Calculated properties

Crystal	Case	Method	Remark	Bond dissociation enthalpy at 298 K [kJ/mol]	Gibbs energy of reaction at 298 K and 1 bar [kJ/mol]	Gibbs energy of reaction at 500 K and 1 bar [kJ/mol]	Gibbs energy of reaction at 700 K and 1 bar [kJ/mol]
the gas-phase reaction Li(thd) → Li + thd	thd: 2,2,6,6-tetramethyl-3,5-heptanedionato	ωB97M-V//PBE0-D3(BJ)	not checked against measurements	492.8	447	415	384